Computed values

[PBEsol] LaAc2GaN3 (P21): magnetic moment = 0.0 μB/atom
[HSE06] tetragonal O6 Te1 Y2 (P42/mnm, #136): theoretical least direct gap = 4.82 eV, density = 5.47 g/cm³, energy above competing phases = 67 meV/atom
[r²SCAN] rhombohedral nickel zinc silicide (Ni2ZnSi3) (R3m, #160): magnetic moment = 0.0 μB/atom
[r²SCAN] orthorhombic Ge1 Hf2 Si3(113) surface (Amm2, #38): surface energy = 1.5 J/m2
[r2SCAN+rVV10] hexagonal B3 O6 Sb1 (P63, #173): density = 2.47 g/cm³, energy above competing phases = 121 meV/atom, cohesive energy = 6.08 eV/atom
[r2SCAN+rVV10] Cs2NaGdH6 (Fm-3m): formation energy = -0.4 eV/atom
[HSE06] AgAl2F7 (P-1): theoretical least direct gap = 4.83 eV
[r2SCAN+rVV10] orthorhombic barium scandium nitride (BaScN3) (Cmme, #67), (011) surface (remark: perhaps lowered by a distortion): surface energy = 0.8 J/m2
[PBEsol] tetragonal B2 H1 Mo1 Te1 Ti4 (I4/mcm, #140): magnetic moment = 0.0 μB/atom
[r²SCAN] Sr2MgPt2 (Immm): formation energy = -0.8 eV/atom
[r2SCAN+U] Ba9Ca3La4Fe8O30 (P1), (11-1) surface: surface energy = 1.0 J/m2
[r²SCAN] monoclinic bismuth rhenium oxide (BiReO4) (C2/c, #15): formation energy = -1.5 eV/atom
[r2SCAN+rVV10] trigonal thallium magnesium telluride (Tl2Mg3Te4) (P-3m1, #164): density = 6.26 g/cm³, energy above competing phases = 47 meV/atom, cohesive energy = 2.99 eV/atom, states at Fermi level = 0.04 per eV per atom
[r²SCAN] triclinic Co1 Cs3 Fe1 N4 W1 (P-1, #2): bulk modulus = 31 GPa
[r2SCAN, averaged at 300 K, over all directions] cubic pyrochlore Y2Ge2O7: mean hole mass = 2.58 mₑ
[r²SCAN] trigonal As4 Sb1 Si1 Te3(01-13) surface (P-3, #147): surface energy = 0.3 J/m2
[G0W0 from r2SCAN] KMg2ScO4 (P2/m): theoretical band gap by G0W0 = 7.21 eV
[r2SCAN+rVV10] tetragonal As4 In3 Te2 Zn3(100) surface (P-4m2, #115): surface energy = 0.6 J/m2
[r²SCAN] tetragonal ReCo8 intermetallic (I4/mmm, #139), (110) surface: work function = 4.4 eV
[r2SCAN+rVV10] orthorhombic calcium silver tin chloride (CaAg2Sn2Cl8) (Pnn2, #34): density = 3.70 g/cm³, energy above competing phases = 58 meV/atom, cohesive energy = 3.36 eV/atom
[r2SCAN+U+rVV10] CuSiO3 (P-62m), (10-10) surface: ionization potential = 6.9 eV
[r²SCAN] vacancy-ordered double perovskite Cs2TeCl6 (Fm-3m, #225): magnetic moment = 0.0 μB/atom
[r²SCAN] hexagonal yttrium molybdenum antimonide (Y6MoSb2) (P-62m, #189), (10-10) surface: surface energy = 0.9 J/m2
[r2SCAN+U] monoclinic Fe2 O12 Se4 Zn1 (Pc, #7): bulk modulus = 53 GPa
[r2SCAN+rVV10] rhombohedral Ba3 O8 Sr1 (R-3, #148): volume = 18 Å³/atom
[PBEsol] Ge2Nb9S6 (P-62m): shear modulus = 56 GPa, Young's modulus = 147 GPa
[r²SCAN] tetragonal C1 N4 Ti5 (I4/m, #87): magnetic moment = 0.0 μB/atom
[r²SCAN] W7Sb4S14 (P-3): electronic permittivity by r2SCAN = 10.61
[r²SCAN] cubic scandium palladium germanide (Sc3Pd4Ge) (Im-3m, #229): bulk modulus = 123 GPa
[HSE06+D3] monoclinic H1 In1 O5 Se1 (P21/c, #14): formation energy = -1.1 eV/atom
[r2SCAN+U] orthorhombic platinum ruthenium chloride (PtRuCl6) (Fdd2, #43): magnetic moment = 0.0 μB/atom
[r2SCAN+rVV10] orthorhombic Br2 Cl14 Cs1 Mg5 Rb5 (Cmc21, #36): formation energy = -2.3 eV/atom